DFT results

Ba<sub>4</sub>GaSb<sub>4</sub> [#137] by r2SCAN+rVV10 => reflectance (450 nm) 31 %, reflectance (550 nm) 31 %, reflectance (633 nm) 30 %, reflectance (650 nm) 30 %